Calculated properties

| Formula | Symmetry | Theory | Magnetic moment [μB/atom] |
|---|---|---|---|
| S8 V1 W3 | P-6m2, No. 187 | rev-vdW-DF2 | 0.06 |
| Fe1 Ni6 Pd1 | P-6m2, No. 187 | OFR2 | 0.88 |
| Ca1 F6 Mn1 | R-3, No. 148 | PBEsol+U | 0.38 |
| Co1 Cu4 Ni2 Pt1 | I4mm, No. 107 | r2SCAN | 0.36 |